We ran HSE on BeCd4S5 (beryllium cadmium sulfide) (space group I-4) (biaxially strained by +2.25% in the (001) plane, cell otherwise fixed) and found that its calculated band gap is 2.44 eV.

We ran r²SCAN on the La-Pd-Au compound La2Pd2Au3 (space group C2/m) (biaxially strained by +1.5% in the (010) plane, cell otherwise fixed) and found that its calculated band gap is 0.00 eV.